When Mo2 O8 Zr1 [#12] is calculated with r2SCAN+rVV10, the V_zz at the Zr nucleus is 3.79 ×10²¹ V/m², the asymmetry parameter of the electric field gradient at Zr is 0.10, the abs(C_Q) for Zr is 16.1 MHz, the maximum zirconium nuclear quadrupole resonance (NQR) frequency is 4.83 MHz, the V_zz at the Mo nucleus is 8.83 ×10²¹ V/m² and the asymmetry parameter of the electric field gradient at Mo is 0.89.
We ran r2SCAN meta-GGA on FeGe2 [P4/mmm] and found that its magnetic moment at the Fe site is 2.00 μB and its magnetic moment at the Ge site is -0.04 μB. Experimentally, FeGe2 (I4/mcm) has an ordered moment of 1 μB (for Fe, 4.2 K, approximate).
When the 193Ir Mössbauer spectrum of ScInIrO6 [P-31c] is calculated with r2SCAN meta-GGA, the isomer shift (IS) at the Ir site relative to Ir metal is 0.75 mm/s.
We ran r2SCAN meta-GGA on Ag1 As4 Au3 Sr2 [#115] and found that its R(450 nm) is 38 %, its R(550 nm) is 39 %, its R(633 nm) is 42 % and its R(650 nm) is 44 %.
We ran r2SCAN meta-GGA on K2(BF4)F2 [Cm] and found that its formation energy per atom is -2.8 eV per atom.
When Li3MnRhO6 [C2] is calculated with r2SCAN+U shifted to the HSE06 gap, the refractive index at 589 nm for light polarized along b is 1.56, the refractive index at 589 nm for light polarized at 37° to a is 1.88 and the refractive index (589 nm, 21° from c) is 2.14.
When Al1 Ca5 Zn2 [#140] is calculated with r2SCAN meta-GGA, the Ca 3d partial density of states at the Fermi level per eV per Ca atom is 0.57, the Zn 3d partial density of states at the Fermi level per eV per Zn atom is 0.006 and the Al 3p partial density of states at the Fermi level per eV per Al atom is 0.73.
When Co1 O5 P1 Zn1 [#2] is calculated with r2SCAN+U, the CBM effective mass is 3.30 m_0.